DFT results

compound & space group & functional & W$_3$OsS$_4$–Cr$_3$OsS$_4$ mixing energy (P$\bar{1}$ endmembers as reference) [meV atom⁻¹] \\
\hline
Os$_2$W$_3$Cr$_3$S$_8$ & No. 1 & HSE & -18.04 \\